Calculated properties

Compound & Space group & Theory & Result & measured \\
\hline
monoclinic SrMgB2O5 & P21/c & r2SCAN & density 3.51 g/cm³; energy above competing phases -1 meV/atom; cohesive energy 6.27 eV/atom & density 3.499 g/cm³ (calculated from X-ray cell, X-ray diffraction) \\
Rb2BeSiTe2Se2 & C2/c & PBEsol & density 4.03 g/cm³; energy above competing phases 23 meV/atom & - \\
orthorhombic CdZnPBr & Pna21 & r2SCAN & density 4.50 g/cm³; energy above competing phases 22 meV/atom & - \\
Zr3O3N2 & P-1 & r2SCAN & density 5.07 g/cm³; energy above competing phases 35 meV/atom; cohesive energy 7.28 eV/atom & - \\
tetragonal HfV15O40 & I4 & r2SCAN+U & density 3.73 g/cm³; energy above competing phases 39 meV/atom & - \\
Cu3Sc5In2S10 & P2/m & r2SCAN+rVV10 & density 4.09 g/cm³; energy above competing phases 43 meV/atom; cohesive energy 4.99 eV/atom & - \\
monoclinic HfZrO4 & P2/c & r2SCAN & density 6.51 g/cm³; energy above competing phases 42 meV/atom; cohesive energy 7.63 eV/atom & - \\
triclinic Hf7SnO16 & P1 & r2SCAN & density 9.68 g/cm³; energy above competing phases 19 meV/atom; cohesive energy 7.43 eV/atom & - \\
triclinic InMo2O4 & P-1 & r2SCAN & density 5.93 g/cm³; cohesive energy 5.31 eV/atom & - \\
monoclinic Pb7PdAl16Se16S16 & C2 & HSEsol & density 4.67 g/cm³ & - \\
monoclinic NaSr4Y(BO3)4 & P2/m & HSE06 & density 4.21 g/cm³; energy above competing phases 29 meV/atom & - \\
Ti3Fe3Al2 & R-3m & r2SCAN & density 5.26 g/cm³; energy above competing phases 71 meV/atom; cohesive energy 4.68 eV/atom; states at Fermi level 0.66 per eV per atom & - \\
hexagonal Ba4Nb3O12 & P63mc & r2SCAN & density 5.99 g/cm³; energy above competing phases 84 meV/atom; cohesive energy 6.28 eV/atom; states at Fermi level 0.34 per eV per atom & - \\
cubic K2BiPaO6 & Fm-3m & r2SCAN & density 6.59 g/cm³; energy above competing phases -14 meV/atom; cohesive energy 5.07 eV/atom & - \\
tetragonal NaLa4GaS8 & I-4 & r2SCAN+rVV10 & density 4.50 g/cm³; energy above competing phases 141 meV/atom; cohesive energy 5.27 eV/atom & - \\
CoOsSiP7 & Pc & r2SCAN & density 5.43 g/cm³; energy above competing phases 95 meV/atom; cohesive energy 4.49 eV/atom & - \\
trigonal In2GeS2 & P-3m1 & optB86b-vdW & density 4.66 g/cm³; energy above competing phases 24 meV/atom & - \\
Cs4CuCl5 & Pm & r2SCAN & density 3.65 g/cm³; cohesive energy 3.19 eV/atom & - \\
rhombohedral Gd2O3 & R-3m & r2SCAN & density 8.45 g/cm³; energy above competing phases 107 meV/atom; cohesive energy 6.93 eV/atom & Gd2O3 (Ia-3): density 7.61 g/cm³ \\
cubic Cs4SnSe4 & P-43m & r2SCAN & density 4.18 g/cm³; energy above competing phases 77 meV/atom; cohesive energy 2.96 eV/atom & - \\
monoclinic Mn2As & Pm & r2SCAN & density 6.67 g/cm³; energy above competing phases 39 meV/atom; cohesive energy 3.43 eV/atom; states at Fermi level 0.50 per eV per atom & - \\
hexagonal NbSe2 & P63/mmc & r2SCAN+rVV10 & density 6.30 g/cm³; energy above competing phases 21 meV/atom; cohesive energy 5.05 eV/atom; states at Fermi level 0.49 per eV per atom & NbSe2 (4H): density 6.46 g/cm³ \\
hexagonal MoN2 & P63/mmc & r2SCAN+rVV10 & density 7.30 g/cm³; energy above competing phases 7 meV/atom; cohesive energy 5.68 eV/atom & - \\
orthorhombic Ti6Ni17Ge4Si3 & Fmm2 & r2SCAN & density 7.68 g/cm³; energy above competing phases 14 meV/atom; cohesive energy 5.14 eV/atom; states at Fermi level 0.53 per eV per atom & - \\